DFT results

Zr3In, (0001) film, roughly 10 Å in thickness, outermost In sites occupied by Pb; PBEsol; work function φ: 4.17 eV
MgLaRhSi2 (100) (I-4m2), t_film = 10.3 Å; PBEsol; work function φ: 3.71 eV
U3Si (I4/mcm), (101) surface, 7.3 Å film; r2SCAN; work function φ: 3.35 eV
Co2BiO6 (11-20) (P-31m), t_film = 9.7 Å; r2SCAN; work function φ: 6.38 eV
TaNbW2 (P4/mmm), (110) surface, 11.3 Å film; HSE06; work function φ: 4.86 eV
MoCr4 (I4/m), (101) surface, 10.6 Å film; HSE06; work function φ: 4.02 eV
TaW2Mo (110) (Fm-3m), t_film = 9.0 Å; SOGGA; work function φ: 4.71 eV
YPd2Sn, (110) film, film thickness ~7 Å; rev-vdW-DF2; work function φ: 3.73 eV
Sc3CP (110) (Cmcm), t_film = 6.6 Å; AM05; work function φ: 2.36 eV
Ta4Mo3 (001) (C2/m), t_film = 14.1 Å; r2SCAN; work function φ: 3.84 eV
BaIrIn2 (110) (Cmcm), t_film = 4.1 Å; HSEsol+SOC (remark: doubtful); work function φ: 3.35 eV
AuSnAs, (11-20) film, thickness: approx. 8 Å, indexing: ordered cell, substitution: Hg for outermost Au; r2SCAN; work function φ: 4.22 eV
Pt3Al2 (P63/mmc), (0001) surface, 13.0 Å film; SOGGA; work function φ: 4.91 eV
Hf2Zr3C5 (100) (C2/m), t_film = 4.7 Å; PBEsol; work function φ: 3.68 eV
ZrTe (P4/nmm), sheet, 3 layers; LDA; work function φ: 3.81 eV
delta′-Ti2N (I41/amd), (101) surface, 14.9 Å film; HSE06; work function φ: 2.72 eV
Mo2RhNi (110) (Pmmm), t_film = 6.6 Å; vdW-DF-cx; work function φ: 4.80 eV
Ru2CoCu (11-20) (P-6m2), t_film = 3.9 Å; HSEsol; work function φ: 4.25 eV
BaGa (100) (I4/mmm), t_film = 11.0 Å; PBEsol; work function φ: 3.28 eV
CoPt2Ni (P4/mmm), (110) surface, 3.8 Å film; MVS; work function φ: 5.09 eV
In2Te (010) (Cmcm), t_film = 19.4 Å; LDA; work function φ: 4.64 eV
Ta3Pd (Cmmm), (100) surface, 8.6 Å film; PBEsol; work function φ: 4.09 eV
CaRhN (110) (P4/mmm), t_film = 5.0 Å; r2SCAN; work function φ: 3.47 eV
Ti4RhAg, (110) film, roughly 8 Å in thickness, outermost Rh sites occupied by Cu; HISS (remark: doubtful); work function φ: 3.65 eV